{"compound": "ordered Cd0.5Zn0.5S", "space_group": "R3m, rhombohedral", "method": "PBE0@PBE", "computed minimum direct band gap [eV]": 3.087}
{"compound": "Al2AsSb", "space_group": "P-4m2", "system": "-2% biaxial strain in the (001) plane", "method": "PBEsol", "lowest zone-center optical phonon frequency (negative if imaginary) [cm-1]": 71.11}